First-principles data

harmonic transition-state theory on rev-vdW-DF2 predicts that the surface reaction H2O(ads) + Cl(ads) → HCl(ads) + OH(ads) on Mo(110) bearing 5.3 preadsorbed Cl per nm² (cell cross-section 1.12 nm^2) (remark: this method missed its lab check on clean surfaces' barriers; an adsorbed state may be short-lived; the saddle has no imaginary mode on a rigid slab; the layer rearranges into a higher form than its reference, and a lower one may exist) has a log10 of the backward rate constant in s⁻¹ (300 °C, per site at unit coverages) of 11.0.
harmonic transition-state theory on RPBE//rev-vdW-DF2 predicts that SiCl3CH3* dissociation to CH3* and SiCl3* on the mixed Ni/Si termination of NiSi(010) (b < a < c setting) (remark: a lower path, on which other bonds change too, may exist; only an estimate, as no saddle converged) has a log10 of the backward rate constant in s⁻¹ (300 °C, per site at unit coverages) of -9.4 and a log10 of the reaction probability per collision from the gas (300 °C) of -24.9.
harmonic transition-state theory on r2SCAN+rVV10//rev-vdW-DF2 predicts that the reaction Cu(hfac)(cod)* + O* → Cu(cyclo[CH2CH2CHCHCH2CHCHCH])(hfac)* + OH* on Cu(111) (cod: 1,5-cyclooctadiene, hfac: hexafluoroacetylacetonate) (remark: the same calculation in rev-vdW-DF2 missed its lab check on barriers) has a log10 of the backward rate constant in s⁻¹ (300 °C, per site at unit coverages) of 5.6.
harmonic transition-state theory on optB88-vdW//rev-vdW-DF2 predicts that the reaction Ru(PF3)5* → Ru(PF3)4* + PF3* on Ru(0001) precovered with 2.5 I per nm² (1.59 nm² cell) (remark: the same calculation in rev-vdW-DF2 missed its lab check on clean surfaces' barriers; an adsorbed state may be short-lived; the layer rearranges into a lower form than its reference; the layer has a lower arrangement that the search missed; the search may have missed a lower arrangement of the layer; the saddle is mainly another motion than the bond's breaking; further bonds break past the saddle) has a log10 of the backward rate constant in s⁻¹ (300 °C, per site at unit coverages) of -16.5.
harmonic transition-state theory on rev-vdW-DF2 gives the reaction O3* → O2* + O* on Rh(111) precovered with 1.3 hfac per nm² (1.57 nm² cell, hfac: hexafluoroacetylacetonate) (remark: this method missed its lab check on clean surfaces' barriers; no saddle, as the path falls straight to the products; may be too fast, as any rise to the separated fragments isn't counted; a reactant or product has no intact minimum) a log10 of the backward rate constant in s⁻¹ (300 °C, per site at unit coverages) of -7.7.
harmonic transition-state theory on r2SCAN+rVV10//rev-vdW-DF2 gives the dissociation of adsorbed SiHCl3 into adsorbed SiHCl2 and adsorbed Cl on the Si-terminated (011) surface of IrSi (b < a < c setting) precovered with 7.6 Si per nm² (cell cross-section 1.57 nm^2) (remark: the same calculation in rev-vdW-DF2 missed its lab check on clean surfaces' barriers; the surface itself rearranges; a pose with a barely broken bond is lower; an adsorbed state may be short-lived; the saddle is mainly another motion than the bond's breaking) a log10 of the backward rate constant in s⁻¹ (300 °C, per site at unit coverages) of -1.5.
harmonic transition-state theory on optB88-vdW//rev-vdW-DF2 gives SiH3CH3* → SiH2CH3* + H* on Br-precovered, Si-terminated TaSi2(10-12) (7.9 Br/nm²) (cell cross-section 1.53 nm^2) (remark: the same calculation in rev-vdW-DF2 missed its lab check on clean surfaces' barriers; the surface itself rearranges; the layer rearranges into a higher form than its reference, and a lower one may exist; the layer has a lower arrangement that the search missed; may include a further rebuilding of the surface; only an estimate, as no saddle converged) a log10 of the backward rate constant in s⁻¹ (300 °C, per site at unit coverages) of 5.6.
harmonic transition-state theory on optB88-vdW//rev-vdW-DF2 predicts that HCO* → CH* + O* on Al/Cu-terminated θ-CuAl2(101) (remark: the same calculation in rev-vdW-DF2 missed its lab check on barriers) has a log10 of the backward rate constant in s⁻¹ (300 °C, per site at unit coverages) of -2.0.
harmonic transition-state theory on RPBE//rev-vdW-DF2 predicts that the reaction H2* + F* → HF* + H* on Ir(211) precovered with 14.6 F per nm² (1.09 nm² cell) (remark: an adsorbed state may be short-lived; the layer rearranges into a lower form than its reference; the layer has a lower arrangement that the search missed; the layer rearranges into a higher form than its reference, and a lower one may exist) has a log10 of the backward rate constant in s⁻¹ (300 °C, per site at unit coverages) of -6.9.
harmonic transition-state theory on rev-vdW-DF2 gives the dissociation of Si3H8* into SiH3SiHSiH3* and H* on the Si-terminated HfSi(210) surface (lattice parameters b < c < a) (remark: this method missed its lab check on barriers; the barrier may be too low, as DFT didn't follow the whole path) a log10 of the backward rate constant in s⁻¹ (300 °C, per site at unit coverages) of 7.0 and a log10 of the reaction probability per collision from the gas (300 °C) of 0.0.
harmonic transition-state theory on rev-vdW-DF2 predicts that the reaction SiH3CH3* → SiH2CH3* + H* on Si-terminated PtSi(011) (axes b < a < c) precovered with 5.1 F per nm² (1.58 nm² cell) (remark: this method missed its lab check on clean surfaces' barriers) has a log10 of the backward rate constant in s⁻¹ (300 °C, per site at unit coverages) of 10.1.
harmonic transition-state theory on optB88-vdW//rev-vdW-DF2 predicts that the reaction TaHCp2* → TaCp2* + H* on N-terminated ε-TaN(10-11) (remark: the same calculation in rev-vdW-DF2 missed its lab check on barriers) has a log10 of the backward rate constant in s⁻¹ (300 °C, per site at unit coverages) of 6.7.
harmonic transition-state theory on r2SCAN+rVV10//rev-vdW-DF2 gives the reaction Ta((CH3)3CN)* → Ta* + (CH3)3CN* on Al-terminated Al3Ta(110) precovered with 17.2 Al per nm² (cell cross-section 1.4 nm^2) (remark: the same calculation in rev-vdW-DF2 missed its lab check on clean surfaces' barriers; the surface itself rearranges; an adsorbed state may be short-lived; the barrier may be far too high, as the path may not begin at the reactant's lowest pose; a lower path, on which other bonds change too, may exist; only an estimate, as no saddle converged) a log10 of the backward rate constant in s⁻¹ (300 °C, per site at unit coverages) of -4.6.
harmonic transition-state theory on r2SCAN+rVV10//rev-vdW-DF2 predicts that the decomposition of surface-bound SiHCl3 to surface-bound SiHCl2 and Cl on Si-terminated CoSi2(111) bearing an Cl precoverage of 9.0 per nm² (cell cross-section 1.12 nm^2) (remark: the same calculation in rev-vdW-DF2 missed its lab check on clean surfaces' barriers; the surface itself rearranges; the layer rearranges into a higher form than its reference, and a lower one may exist; the barrier may be too high, as the path starts above the reactants' lowest state; the saddle has no imaginary mode on a rigid slab; may include a further rebuilding of the surface; the saddle is mainly another motion than the bond's breaking) has a log10 of the backward rate constant in s⁻¹ (300 °C, per site at unit coverages) of -1.6.
harmonic transition-state theory on RPBE//rev-vdW-DF2 predicts that the reaction Si2H6* → 2 SiH3* on Si-terminated tetragonal MoSi2(112) precovered with 5.6 I per nm² (1.24 nm² cell) (remark: the surface itself rearranges; the barrier may be far too high, as the path may not begin at the reactant's lowest pose; the layer rearranges into a higher form than its reference, and a lower one may exist; the search may have missed a lower arrangement of the layer) has a log10 of the backward rate constant in s⁻¹ (300 °C, per site at unit coverages) of -0.2.
harmonic transition-state theory on rev-vdW-DF2 gives the reaction Ru(acac)2* → Ru(acac)* + acac* on Al-terminated RuAl(100) precovered with 7.4 Al per nm² (1.61 nm² cell, acac: acetylacetonate) (remark: this method missed its lab check on clean surfaces' barriers; the surface itself rearranges) a log10 of the backward rate constant in s⁻¹ (300 °C, per site at unit coverages) of 3.2.